DFT results

Task: estimate the HSE06 result for an interface-adjacent O vacancy for o-HfO₂(100) on a-SiO₂ (d = 0.6 Å from interface 1 into a-SiO₂, first shell 1 Hf / 1 Si) (remark: one site in one model).
Answer: total spin moment in charge state -1 1 Bohr magnetons, smallest Si-Hf spacing across the vacancy for defect charge -1 4.84 Å and Hirshfeld spin on the main spin-bearing atom, Hf, q = -1 0.40 Bohr magnetons

Q: What does HSE06 give for C interstitial (C_i) near the interface, nitrided SiO₂ on 4H-SiC polar faces (0.6 Å into the amorphous SiO2 from interface 2, the C face, (000-1), of 4H-SiC against nitrided SiO2, bonded to 1 N + 1 O + 1 Si at charge +2, bonded to 1 N + 1 O + 2 Si at charge -2) (remark: one site in one model)?
A: The total spin moment in charge state -1 is 1 Bohr magnetons, the distance from the C atom to its nearest bonded neighbor, O, in the -1 charge state is 1.348 Å, the IAO partial charge on C (charge state -1) is -0.23 e and the Hirshfeld spin on the main spin-bearing atom, C, q = -1 is 0.47 Bohr magnetons.

Task: estimate the HSE06 result for (V_N + H) near the interface of polar-oriented GaN with overlying Si₃N₄ (interface 1 (Si₃N₄ on Ga-polar GaN(0001)), 1.4 Å into the GaN) (remark: one site in one model; the passivant doesn't stay bonded at the defect; its depth differs with its charge).
Answer: total spin moment in charge state +3 1 Bohr magnetons, distance from the H atom to its nearest bonded neighbor, N, in the +3 charge state 1.026 Å, IAO partial charge on H (charge state +3) 0.32 e and Hirshfeld spin on the main spin-bearing atom, Ga, q = +3 0.17 Bohr magnetons

Q: What does HSE06 give for phosphorus substituting for silicon with added hydrogen close to the interface between SiO₂ and Si(001) (z = 7.8 Å into Si, with z = 0 at interface 1) (remark: one site in one model)?
A: The total spin moment in charge state +1 is 1 Bohr magnetons and the Hirshfeld spin on the main spin-bearing atom, P, q = +1 is 0.30 Bohr magnetons.